Simulation summary

- film of I4_1/amd Mo2N(100) on I-42m Ag2ZnSnS4(110): r²SCAN+rVV10 with HSE06 band edges (remark: this method failed a lab check: a barrier's change between two metals on one substrate) Ec − EF at the interface 0.0759 eV, EF − Ev at the interface 1.25 eV
- P4/nmm AgLaOS(001) covered by I4/mmm Bi2O2Se(103): r²SCAN+rVV10 with HSE06 band edges valence band offset ΔEv (positive if lower in AgLaOS) -0.827 eV, conduction band offset ΔEc (positive if lower in AgLaOS) -2.27 eV
- Ibam Ba2ZnSb2(110) grown on P-3m1 SnSe2(0001): r²SCAN+rVV10 ideal work of separation 0.683 J/m², shortest interatomic distance across the interface 3.11 Å, interface dipole potential -2.88 eV
- R-3m NaHF2(01-12) grown on F-43m InP(110): r²SCAN+rVV10 ideal work of separation 0.378 J/m², shortest interatomic distance across the interface 2.32 Å, interface dipole potential -1.37 eV
- ML WSi2N4/ZrSiTe: r²SCAN+rVV10 with HSE06 band edges (remark: this method failed a lab check: a barrier's change between two contacts, against spectra) Ec − EF at the interface 1.87 eV, EF − Ev at the interface 0.824 eV
- Fddd InOF(101) covered by Fddd SrN6(011): r²SCAN+rVV10 with HSE06 band edges valence band offset ΔEv (positive if lower in InOF) 1.19 eV, conduction band offset ΔEc (positive if lower in InOF) 2.96 eV
- Si(001)/K interface: r2SCAN interfacial energy 0.140 J/m²
- Pm-3m LaPd3(111) grown on P4/mbm Ta3B2(100): r²SCAN+rVV10 ideal work of separation 3.35 J/m², shortest interatomic distance across the interface 2.18 Å, contact potential difference Φ(LaPd3) − Φ(Ta3B2) -0.586 eV
- Pmn2_1 Ag3AsS4(010) covered by Fm-3m BaF2(111): r²SCAN+rVV10 with HSE06 band edges valence band offset ΔEv (positive if lower in Ag3AsS4) -3.15 eV, conduction band offset ΔEc (positive if lower in Ag3AsS4) 4.10 eV
- Cmcm YBO3(100) covered by P6_3/mmc MoSe2(0001): r²SCAN+rVV10 with HSE06 band edges valence band offset ΔEv (positive if lower in YBO3) 1.71 eV, conduction band offset ΔEc (positive if lower in YBO3) -4.00 eV
- C2/c LuNbO4(010) on Fd-3m Si(111): r²SCAN+rVV10 with HSE06 band edges valence band offset ΔEv (positive if lower in Si) -3.43 eV, conduction band offset ΔEc (positive if lower in Si) 0.653 eV
- 1L-phosphorene/1L-MoSe2: r²SCAN+rVV10 with HSE06 band edges (remark: this method failed a lab check: barrier for holes) valence band offset ΔEv (positive if lower in phosphorene) -0.235 eV
- Fm-3m GeTe(110) grown on Cmc2_1 Y3GaO6(110): r²SCAN+rVV10 ideal work of separation 0.625 J/m², shortest interatomic distance across the interface 1.93 Å, interface dipole potential 1.92 eV
- Pm-3m RuAl(111) on P63/mmc Ru(0001): r²SCAN+rVV10 ideal work of separation 4.64 J/m², shortest interatomic distance across the interface 2.46 Å, contact potential difference Φ(RuAl) − Φ(Ru) -0.764 eV
- P31c Si3N4(10-10) on Pnma YScO3(001): r²SCAN+rVV10 ideal work of separation 4.31 J/m², shortest interatomic distance across the interface 1.68 Å, interface dipole potential 4.48 eV
- 1L-W0.5Mo0.5S2/1L-HfS2: r²SCAN+rVV10 with HSE06 band edges (remark: this method failed a lab check: barrier for holes) valence band offset ΔEv (positive if lower in W0.5Mo0.5S2) -0.798 eV
- F-43m GaSb(110) grown on I4_1/amd TiO2(101): r²SCAN+rVV10 ideal work of separation 0.237 J/m², shortest interatomic distance across the interface 1.86 Å, interface dipole potential -1.07 eV
- Ru3Ag on top of ZrO2: r²SCAN with HSE06 band edges (remark: a learned potential made the glass; doubtful) EF − Ev at the interface 3.72 eV
- Fm-3m Ir(100) grown on Fm-3m Au(100), coincidence cell 2: r²SCAN+rVV10 ideal work of separation 3.56 J/m², shortest interatomic distance across the interface 2.70 Å, contact potential difference Φ(Ir) − Φ(Au) 0.665 eV
- AlAs0.6875Sb0.3125/GaAs on GaAs(001): HSE06 with spin–orbit coupling conduction band offset ΔEc (positive if lower in AlAs0.6875Sb0.3125) -0.0322 eV, valence band offset ΔEv (positive if lower in GaAs) 0.0473 eV, computed band gap of AlAs0.6875Sb0.3125 1.29 eV, computed band gap of GaAs 1.30 eV
- Immm Nb3B4(001) grown on Cmcm SnSe(010): r²SCAN+rVV10 shortest interatomic distance across the interface 2.60 Å, interface dipole potential 0.316 eV
- Pnma IrSi(010) on P63/m Ba4Ta2O9(10-10), fit 2: r²SCAN+rVV10 with HSE06 band edges (remark: this method failed a lab check: a barrier's change between two metals on one substrate) Ec − EF at the interface 2.69 eV, EF − Ev at the interface 2.91 eV
- 1L-WSi2N4/1L-phosphorene: r²SCAN+rVV10 areal binding energy 19.3 meV/Å², d_int 3.44 Å, interface dipole energy -0.168 eV
- Fd-3m Si(110) covered by Cc Cu2GeS3(010): r²SCAN+rVV10 with HSE06 band edges valence band offset ΔEv (positive if lower in Si) 0.0129 eV, conduction band offset ΔEc (positive if lower in Si) 0.127 eV
- R-3c Ga2O3(01-12) on R-3m Ba3P2O8(0001): r²SCAN+rVV10 ideal work of separation 0.764 J/m², shortest interatomic distance across the interface 1.91 Å, interface dipole potential 2.19 eV
- R-3 NaBiO3(0001) on P-3m1 CaMg2N2(0001): r²SCAN+rVV10 ideal work of separation 1.18 J/m², shortest interatomic distance across the interface 2.01 Å, interface dipole potential -0.355 eV
- C2/m MgV2O6(201) covered by P6_3mc CdBr2(0001) [4H polytype]: r²SCAN+rVV10 with HSE06 band edges valence band offset ΔEv (positive if lower in MgV2O6) 1.65 eV, conduction band offset ΔEc (positive if lower in MgV2O6) 1.55 eV
- film of Im-3m Nb(110) on F-43m BeS(110): r²SCAN+rVV10 with HSE06 band edges (remark: this method failed a lab check: a barrier's change between two metals on one substrate) Ec − EF at the interface 1.18 eV, EF − Ev at the interface 2.90 eV
- P6/mmm AlB2(10-12) grown on P-4m2 AlInP2(100) [zincblende (110)]: r²SCAN+rVV10 shortest interatomic distance across the interface 2.00 Å, interface dipole potential 0.361 eV
- AuRe on top of SiO2: r2SCAN (remark: a learned potential made the glass) gate electrode EWF 4.46 eV, separated-electrode WF 4.72 eV, unrelaxed interfacial separation energy per unit area 0.139 J/m²
- F-43m ZnSe(110) grown on I4/mmm La2O2Te(101): r²SCAN+rVV10 ideal work of separation 0.321 J/m², shortest interatomic distance across the interface 3.14 Å, interface dipole potential 0.854 eV
- AsSe2 (C2): r²SCAN+D4 magnetization M 0.00 μB/atom